Calculated properties

compound, space group, system, method, remark, result, lab value
LaSc2Zn, P4/mmm, "Zr substituting for Sc, 1 in 16", PBEsol, -, density of states within about 0.4 eV of the Fermi energy 1.168 states/eV per atom, -
Cr23C6, Fm-3m, "substitutional Mo on the Cr site (Mo_Cr) (3-fold site), on 1 of 23 sublattice sites", optB88-vdW, -, density of states within about 0.4 eV of the Fermi energy 0.833 states/eV per atom, -
AgGa2Se4, I-4, "substitutional Al on the Ga site (Al_Ga) (site 1 of 2), on 1 of 10 sublattice sites", LDA, -, density of states within about 0.4 eV of the Fermi energy 0.627 states/eV per atom, -
SrPtAuIn, R3m, "neutral antisite Pt on the In sublattice (Pt_In), 32-atom simulation cell", PBEsol, -, density of states within about 0.4 eV of the Fermi energy 0.393 states/eV per atom, -
Zr2TiN2, C2/m, "neutral antisite Ti on the Zr sublattice (Ti_Zr) (4-fold site), 30-atom simulation cell", HSE06, -, density of states within about 0.4 eV of the Fermi energy 0.318 states/eV per atom, -
Ba2AuN2, P-1, "neutral N vacancy, 30-atom cell", HSE12s, -, density of states within about 0.4 eV of the Fermi energy 0.340 states/eV per atom, -
NbW3, Fm-3m, -, r2SCAN, -, density of states within about 0.4 eV of the Fermi energy 0.392 states/eV per atom, -
CaPd3Au2, P6/mmm, "substitutional La on the Ca site (La_Ca), on 1 of 6 sublattice sites", MGGAC, -, density of states within about 0.4 eV of the Fermi energy 0.458 states/eV per atom, -
Ag2NiO2, R-3m, "substitutional N on the O site (N_O), doped with 7.14% nitrogen", r2SCAN, -, density of states within about 0.4 eV of the Fermi energy 0.326 states/eV per atom; largest local spin magnetic moment μ_spin 0.914 Bohr magnetons, -
Sc2InS4, I41/amd, "neutral In vacancy defect (v_In), 28-atom simulation cell", HSE12s, -, density of states within about 0.4 eV of the Fermi energy 0.131 states/eV per atom, -
Pd13Ag3, Amm2, "substitutional Cu on the Pd site (Cu_Pd) (site 5 of 7), on 1 of 26 sublattice sites", PBEsol, -, density of states within about 0.4 eV of the Fermi energy 1.362 states/eV per atom, -
Pt5GaP, P4/mmm, -, r2SCAN, -, density of states within about 0.4 eV of the Fermi energy 0.195 states/eV per atom, -
IrSn2, Fm-3m, "substitutional Li on the Sn site (Li_Sn), on 1 of 16 sublattice sites", r2SCAN, -, density of states within about 0.4 eV of the Fermi energy 0.471 states/eV per atom, -
K2LaRuO6, Fm-3m, "neutral K vacancy defect (v_K), 30-atom simulation cell", r2SCAN, -, density of states within about 0.4 eV of the Fermi energy 0.449 states/eV per atom, -
Ti2WNi, Fm-3m, "substitutional Mo on the Ti site (Mo_Ti), on 1 of 16 sublattice sites", HISS, -, density of states within about 0.4 eV of the Fermi energy 0.469 states/eV per atom, -
Mg6ZnAl, P-6m2, "neutral antisite Al on the Zn sublattice (Al_Zn), 48-atom simulation cell", SG4, -, density of states within about 0.4 eV of the Fermi energy 0.395 states/eV per atom, -
TiMoWO9, P4mm, -, PBEsol, doubtful: two programs disagree under PBEsol, density of states within about 0.4 eV of the Fermi energy 0.426 states/eV per atom, -
AlB2-type MnB2, -, -, MS1, -, density of states within about 0.4 eV of the Fermi energy 0.166 states/eV per atom; largest local spin magnetic moment μ_spin 2.954 Bohr magnetons, "ordered moment 2.6 μB (for Mn, 77 K)"
HfZrTiTe6, P3m1, -, r2SCAN-L, -, density of states within about 0.4 eV of the Fermi energy 0.367 states/eV per atom, -
rock-salt NbC, Fm-3m, "Ru substituting for Nb, 1 in 16", r2SCAN, -, density of states within about 0.4 eV of the Fermi energy 0.397 states/eV per atom, -
W7Mo, Im-3m, "neutral W vacancy (next to 2 Mo and 6 W), 32-atom cell", r2SCAN, -, density of states within about 0.4 eV of the Fermi energy 0.456 states/eV per atom, -
NiIn2Te4, I-4, "substitutional Cu on the Ni site (Cu_Ni), on 1 of 5 sublattice sites", r2SCAN, -, density of states within about 0.4 eV of the Fermi energy 0.683 states/eV per atom, -
Sc3AsTe3, P21/m, "neutral As vacancy, 28-atom cell", PBEsol, -, density of states within about 0.4 eV of the Fermi energy 0.336 states/eV per atom, -
AuCu3Al2, C2/c, "substitutional Hg on the Au site (Hg_Au), on 1 of 8 sublattice sites", PBEsol, -, density of states within about 0.4 eV of the Fermi energy 0.225 states/eV per atom, -
TaSn4S6Se4, P3m1, "substitutional N on the S site (N_S) (site 6 of 6), on 1 of 18 sublattice sites", HSEsol, -, density of states within about 0.4 eV of the Fermi energy 0.240 states/eV per atom, -
PtNi5GeSi5, Pm, "neutral Pt-on-Ni antisite (next to 1 Ge and 5 Si), 24-atom cell", r2SCAN+rVV10, -, density of states within about 0.4 eV of the Fermi energy 0.248 states/eV per atom, -
Ca2ScAg3, P4/mmm, "substitutional Cd on the Ag site (Cd_Ag) (14-fold site), on 1 of 12 sublattice sites", r2SCAN+D3(BJ)-ATM, -, density of states within about 0.4 eV of the Fermi energy 0.690 states/eV per atom, -
ZrNbTe4, C2/m, "neutral antisite Zr on the Nb sublattice (Zr_Nb), 36-atom simulation cell", SG4, -, density of states within about 0.4 eV of the Fermi energy 0.544 states/eV per atom, -
InNiSb, F-43m, "neutral Sb-on-Ni antisite, 24-atom cell", r2SCAN, doubtful, density of states within about 0.4 eV of the Fermi energy 0.422 states/eV per atom, -
HfZr3NbN5, R3m, "neutral Zr vacancy (site 1 of 3), 30-atom cell", r2SCAN, -, density of states within about 0.4 eV of the Fermi energy 0.316 states/eV per atom, -
CaGa2Ge, P4/mmm, -, PBEsol, -, density of states within about 0.4 eV of the Fermi energy 0.411 states/eV per atom, -
La2Zn4Ga3Sn, P-4m2, "neutral Zn self-interstitial (Zn_i), 30-atom simulation cell", r2SCAN+SOC, -, density of states within about 0.4 eV of the Fermi energy 0.242 states/eV per atom, -